DFT results

When a ruthenium atom occupying a titanium lattice site (Ru_{Ti}) in rutile titanium dioxide is calculated with DFT-HSE06 (remark: a charge may not be stable), the maximum stable charge state, q_max is 4 e.
When chromium at an interstitial site (Cr_{i}) in zinc-blende cadmium sulfide in F-43m is calculated with DD-RSH-CAM (remark: a lower state may be missing; a further charge may be stable; this method missed its lab check), the maximum stable charge state, q_max is 2 e and the lowest stable charge state is 0.00 e.
When zinc at an interstitial site (Zn_{i}) in ferroelectric lithium niobate in R3c is calculated with DD-RSH-CAM (remark: a lower state may be missing; the guest may have taken a host atom's site; a further charge may be stable; this method missed its lab check), the maximum stable charge state, q_max is 2 e.
When tantalum at an interstitial site (Ta_{i}) in boron carbide in Cm is calculated with DFT-HSE06 (remark: a lower state may be missing; a further charge may be stable; this method missed its lab check), the maximum stable charge state, q_max is 3 e and the lowest stable charge state is -3 e.
We ran DD-RSH-CAM on a rhenium atom occupying a magnesium lattice site (Re_{Mg}) in magnesium oxide in Fm-3m (remark: a charge may not be stable; the carriers may be the host's own) and found that its maximum stable charge state, q_max is 5 e.
When nitrogen at an interstitial site (N_{i}) in orthorhombic germanium selenide is calculated with DFT-HSE06 (remark: a lower state may be missing; this method missed its lab check), the maximum stable charge state, q_max is 1 e.
We ran DFT-HSE06 on nickel at an interstitial site (Ni_{i}) in rhombohedral germanium telluride (remark: a lower state may be missing; this method missed its lab check) and found that its maximum stable charge state, q_max is 1 e and its lowest stable charge state is 0.00 e.
When a rhenium atom occupying a silicon lattice site (Re_{Si}) in zinc-blende GeSi is calculated with r²SCAN with HSE06 band edges, the maximum stable charge state, q_max is 1 e and the lowest stable charge state is -1 e.
When a molybdenum atom occupying a scandium lattice site (Mo_{Sc}) in cubic scandium oxide in Ia-3 (on the 8a site with 6 O neighbours at a mean 2.12 Å) is calculated with DFT-HSE06, the maximum stable charge state, q_max is 3 e and the lowest stable charge state is -1 e.
We ran r²SCAN with HSE06 band edges on ruthenium at an interstitial site (Ru_{i}) in GeSi3 in P-4m2 (an ordered alloy) (remark: a lower state may be missing; this method missed its lab check) and found that its maximum stable charge state, q_max is 1 e and its lowest stable charge state is 0.00 e.
When In on B's site in Al7BN8 in Cm (an ordered alloy) is calculated with r²SCAN with HSE06 band edges (remark: a charge may not be stable), the maximum stable charge state, q_max is 0.00 e.
When an aluminum atom occupying a tantalum lattice site (Al_{Ta}) in B-tantalum pentoxide is calculated with r²SCAN with HSE06 band edges (remark: a further charge may be stable), the maximum stable charge state, q_max is 0.00 e and the lowest stable charge state is -2 e.
We ran DFT-HSE06 on a tin atom occupying a boron lattice site (Sn_{B}) in c-boron arsenide (remark: a further charge may be stable; this method missed its lab check) and found that its maximum stable charge state, q_max is 1 e and its lowest stable charge state is 0.00 e.
When a bromine atom occupying an oxygen lattice site (Br_{O}) in m-hafnium oxide (on the 4e site with 3 Hf + 1 O neighbours at a mean 2.19 Å) is calculated with r²SCAN with HSE06 band edges (remark: a further charge may be stable; this method missed its lab check), the maximum stable charge state, q_max is 1 e and the lowest stable charge state is 0.00 e.
We ran r²SCAN with HSE06 band edges on a niobium atom occupying an aluminum lattice site (Nb_{Al}) in zinc-blende aluminum arsenide in F-43m (remark: a charge may not be stable) and found that its maximum stable charge state, q_max is 2 e.
When a calcium atom occupying an aluminum lattice site (Ca_{Al}) in wurtzite aluminum nitride is calculated with DD-RSH-CAM (remark: a lower state may be missing; a further charge may be stable; this method missed its lab check), the maximum stable charge state, q_max is 2 e and the lowest stable charge state is -1 e.
When a nickel atom occupying a zirconium lattice site (Ni_{Zr}) in polar orthorhombic zirconia is calculated with r²SCAN with HSE06 band edges (remark: a further charge may be stable; this method missed its lab check), the maximum stable charge state, q_max is 2 e and the lowest stable charge state is -4 e.
We ran r²SCAN with HSE06 band edges on lithium at an interstitial site (Li_{i}) in 3C-silicon carbide in F-43m (remark: a lower state may be missing) and found that its maximum stable charge state, q_max is 1 e and its lowest stable charge state is 0.00 e.
When a tin atom occupying a selenium lattice site (Sn_{Se}) in zinc-blende ZnSe in F-43m is calculated with DFT-HSE06 (remark: a further charge may be stable), the maximum stable charge state, q_max is 4 e.
When ruthenium at an interstitial site (Ru_{i}) in c-silicon is calculated with DFT-HSE06 (remark: a lower state may be missing; this method missed its lab check), the maximum stable charge state, q_max is 1 e.
We ran r²SCAN with HSE06 band edges on a germanium atom occupying a beryllium lattice site (Ge_{Be}) in bromellite (beryllium oxide) (remark: a further charge may be stable) and found that its maximum stable charge state, q_max is 2 e and its lowest stable charge state is -4 e.
When interstitial Fe in ScAl7N8 in Cm (an ordered alloy) is calculated with r²SCAN with HSE06 band edges (remark: a lower state may be missing), the maximum stable charge state, q_max is 3 e and the lowest stable charge state is -1 e.
We ran r²SCAN with HSE06 band edges on a zinc atom occupying a germanium lattice site (Zn_{Ge}) in tetragonal germanium dioxide (remark: a further charge may be stable) and found that its maximum stable charge state, q_max is 0.00 e and its lowest stable charge state is -2 e.
When chlorine at an interstitial site (Cl_{i}) in cubic diamond (carbon) is calculated with DFT-HSE06 (remark: a lower state may be missing; this method missed its lab check), the maximum stable charge state, q_max is 1 e and the lowest stable charge state is -1 e.
When silicon at an interstitial site (Si_{i}) in zinc-blende gallium arsenide in F-43m is calculated with DD-RSH-CAM (remark: a lower state may be missing; a further charge may be stable; this method missed its lab check), the maximum stable charge state, q_max is 2 e.
When a germanium atom occupying a boron lattice site (Ge_{B}) in cubic boron phosphide is calculated with r²SCAN with HSE06 band edges (remark: a further charge may be stable; this method missed its lab check), the maximum stable charge state, q_max is 1 e and the lowest stable charge state is 0.00 e.
When potassium at an interstitial site (K_{i}) in zinc-blende indium arsenide in F-43m is calculated with DD-RSH-CAM (remark: a lower state may be missing; this method missed its lab check), the maximum stable charge state, q_max is 1 e and the lowest stable charge state is 0.00 e.
When an antimony atom occupying a zirconium lattice site (Sb_{Zr}) in zirconium silicate in I41/amd is calculated with DFT-HSE06 (remark: a further charge may be stable; this method missed its lab check), the maximum stable charge state, q_max is 1 e and the lowest stable charge state is -1 e.
We ran DD-RSH-CAM on silicon at an interstitial site (Si_{i}) in cubic zinc telluride (remark: a lower state may be missing; a further charge may be stable; this method missed its lab check) and found that its maximum stable charge state, q_max is 2 e.
When titanium at an interstitial site (Ti_{i}) in zinc-blende gallium phosphide is calculated with DFT-HSE06 (remark: a lower state may be missing; a charge may not be stable; this method missed its lab check), the maximum stable charge state, q_max is 3 e.
We ran r²SCAN with HSE06 band edges on interstitial Mg in β-Si3N4 in P63/m (remark: a lower state may be missing; a further charge may be stable) and found that its maximum stable charge state, q_max is 2 e and its lowest stable charge state is 0.00 e.
We ran DFT-HSE06 on carbon at an interstitial site (C_{i}) in Al3YN4 in Cm (an ordered alloy) (remark: a lower state may be missing; this method missed its lab check) and found that its maximum stable charge state, q_max is 4 e and its lowest stable charge state is -2 e.